First-principles data

With PBEsol, we obtain for monoclinic ScBiO3 (Cc) (biaxially strained by +3% in the (001) plane) an energy relative to the unstrained cell of 11.07 meV/atom and a mean in-plane stress, positive in tension of 4.255 GPa.
Calculations on cubic Sn3MnO (Pm-3m) with r2SCAN yield a lowest optical phonon at the zone centre (negative if imaginary) of -114.8 cm⁻¹.
With PBEsol, we obtain for tetragonal Ti4RhCu (P4/mmm) (remark: without LO-TO splitting) a highest zone-center phonon of 327 cm-1.
Calculations on Sc4InAl (P-6m2) (+1.5% shear strain between [0001] and [1-100]) with HSE06 yield a computed band gap of 0.00 eV.
Calculations on Au3Al2GaSe6 (C2/m) with rMS-RPBEl (remark: doubtful) yield a hole mass (harmonic mean over directions) of 0.524 m_e.
Calculations on tetragonal Ti2WIn (P4/mmm) with HSE03+SOC (remark: without LO-TO splitting) yield a highest zone-center phonon of 297 cm-1.
Calculations on rhombohedral CdSnO3 with HSE06 yield a formation energy of -1.46 eV/atom.
With PBEsol, we obtain for monoclinic MgGa2Se2Te2 (C2) an electron effective mass of 0.17 m_e.
In experiments on unstrained GeO2 (rutile, P42/mnm), the optical gap is 5.35 eV (direct-allowed transition). With HSE06, we obtain for argutite (GeO2) (-2% [001] uniaxial strain) a computed band gap of 3.93 eV.
With PBEsol, we obtain for tetragonal In2AlN3 (I-4m2) ((001) plane strained biaxially by +1.5%, remaining dimensions unchanged) an energy relative to the unstrained cell of 5.728 meV/atom and a mean in-plane stress, positive in tension of 4.742 GPa.
Calculations on W2InGaO8 (Imm2) (at 1.5 GPa) with HSE12 yield a volume of 11.1 Å³/atom.
Calculations on monoclinic Cu2ZnSiSSe3 (Cm) with HSE06 yield a formation energy of -0.58 eV/atom.